[HSE06] rutile titanium(IV) oxide, Mo-for-Ti substitution, charge 0, spin 1, about C2h symmetry, nucleus: Ti with 6 O at 1.89 to 2.00 Å, 2.97 Å from the atom with the most spin, mean of 2 alike (remark: hardly checked against measurements for such a metal): isotropic hyperfine parameter a for ⁴⁷Ti = -2.94 MHz, ⁴⁷Ti anisotropic hyperfine coupling b (A∥ = a + 2b) = 0.03 MHz
[HSE06] monoclinic HfO2 [P21/c], Lu on Hf's site next to Ti on Hf's site, charge +2, spin 3/2, about C1 symmetry, nucleus: Ti with 7 O at 1.83 to 2.21 Å, part of the defect, 2.12 Å from the atom with the most spin (remark: transition-metal guests' couplings missed their lab check; much of the isotropic part may be the PAW potential's error; the orbital term is left out, and may be large): isotropic hyperfine parameter a for ⁴⁷Ti = 1.99 MHz
[r2SCAN on HSE06 geometries] tetragonal strontium titanium trioxide, Cr-for-Ti substitution, charge 0, spin 1, about C1 symmetry, nucleus: Ti with 6 O at 1.87 to 2.06 Å, 3.86 Å from the atom with the most spin, mean of 2 alike (remark: hardly checked against measurements for such a metal; some of the distortion may be the host's own; in a test radical the isotropic part was over 25% off the all-electron value): isotropic hyperfine parameter a for ⁴⁷Ti = 0.73 MHz, ⁴⁷Ti anisotropic hyperfine coupling b (A∥ = a + 2b) = 0.05 MHz
[PBEsol on HSE06 geometries] aluminium nitride (AlN), Ca-for-Al substitution adjacent to a Ti-for-Al substitution, charge -1, spin 1/2, about Cs symmetry, nucleus: Ti with 4 N at 1.90 to 2.05 Å, part of the defect and with the most spin (remark: transition-metal guests' couplings missed their lab check; much of the isotropic part may be the PAW potential's error; the orbital term is left out, and may be large): isotropic hyperfine parameter a for ⁴⁷Ti = 26.8 MHz